When gaseous Ti(tBu)(OMe)3⁻ (doublet, anion of: (tert-butyl)trimethoxotitanium) is calculated with ωB97X-D3(BJ), the distance between the central Ti atom and a coordinating C atom is 2.192 angstrom, the shortest distance from the central titanium atom to a ligand oxygen atom is 1.903 angstrom, the maximum centre-to-ligand Ti–O distance is 1.926 angstrom, the smallest C–Ti–O valence angle is 104 degrees, the largest ∠C–Ti–O is 110 degrees and the smallest O–Ti–O valence angle is 107 degrees.
When the reactant complex of the gas-phase protolysis TiCpCl3 + N2H4 → Ti(NH2NH)Cl3 + CpH (spin multiplicity 1) is calculated with ωB97X-D3(BJ), the scissile Ti–C bond distance is 2.31 angstrom, the titanium-carbon bond order from Mayer analysis for the bond that the reaction breaks is 2.25, the scissile H–N bond distance is 1.01 angstrom, the hydrogen-nitrogen bond order from Mayer analysis for the bond that the reaction breaks is 0.94, the r_Ti–N (bond formed during the reaction) is 2.27 angstrom and the Ti-N Mayer bond order (bond formed by the reaction) is 0.49.